| compound | space group | functional | energy relative to the R-3c structure [meV/atom] |
|---|---|---|---|
| ferroelectric LiNbO3 | R3c | LDA | -25.14 |